Calculated properties

When Pb diffusion along the Σ5(310)[001] STGB in fcc Rh is calculated with r2SCAN meta-GGA (remark: this method missed its lab check), the migration energy of the Pb–vacancy pair on Rh sites along [001] is 1.57 eV, the migration energy of the Pb–vacancy pair on Rh sites along [1-30] is 1.77 eV and the Pb interstitial(cy) migration barrier along [001] is 1.47 eV.